Q: What does DFT (PBEsol) give for Cs2KYBr6 in I4/mmm, No. 139?
A: The average volume per atom is 39.4 A^3/atom.

Q: What does DFT (PBEsol) give for Rb3CoH6 in Fm-3m, No. 225 (P = 3 GPa)?
A: The average volume per atom is 13.6 A^3/atom.

Q: What does DFT (PBEsol) give for Fe5CoGa2 in Pbam, No. 55 (uniaxial [100] strain of -1.5%)?
A: The average volume per atom is 11.5 A^3/atom.

Task: estimate the DFT (PBEsol) result for YZrGe in I4/mmm, No. 139.
Answer: average volume per atom 22.1 A^3/atom

Task: estimate the DFT (r2SCAN) result for ordered Ge0.875Si0.125 in Cm, No. 8.
Answer: unit-cell parameter a 13.22 Å, unit-cell parameter b 3.992 Å, c-axis length 6.901 Å, theoretical density 4.966 g/cm3, average nearest-neighbor distance 2.427 Å and angle between the a and c axes of the conventional cell 100.1 degrees

Q: What does PET-OMat-S (machine-learned potential) give for Co3Pd5 in P4/mmm, No. 123 (remark: without LO-TO splitting)?
A: The maximum zone-center phonon frequency (no LO-TO splitting) is 230 cm⁻¹.

Q: What does revPBE0 give for C6H18BGaO in P2_1/c, No. 14 (P = 2 GPa)?
A: The computed energy gap is 8.08 eV.

Task: estimate the revM11 result for Ag2HgSiS2Se2 in Fmm2.
Answer: computed energy gap 5.65 eV